{"formula": "amorphous SiO2 with 4.1 OH per nm²", "case": "reaction O-H* + Ru(EtCp)2 → O-Ru(EtCp)* + EtCpH (Ru(EtCp)2 = bis(ethylcyclopentadienyl)ruthenium) at a full inhibitor layer of (dimethylamino)trimethylsilane (bound by SiMe3(NMe2) + H* → SiC3H9* + C2H7N; 2.8 per nm²), less one molecule per cell,, 1.45 nm² cell", "xc": "r2SCAN+rVV10", "remark": "one patch of a glass that a learned potential made; the slab has a lower form", "transition-state H–C distance (reacting atoms) [Å]": 1.36, "transition-state Ru–O distance (reacting atoms) [Å]": 2.21, "transition-state O–H distance (reacting atoms) [Å]": 1.28, "minimum reacting Ru-C separation at the transition state among 5 [Å]": 2.21, "maximum reacting Ru-C separation at the transition state among 5 [Å]": 3.02}